Formula  Space group  Theory  Average DOS within approximately ±0.2 eV of the Fermi level [states/eV per atom]  ⟨v$_{F}$⟩ [10⁵ m/s]  G$_{VRH}$ [GPa]  E$_{VRH}$ [GPa]  Elastic stiffness constant C$_{11}$ [GPa]  Elastic stiffness constant C$_{12}$ [GPa]
LaNiGe  P-6m2  PBEsol  0.943  2.924  22.01  61.29  137.4  100.8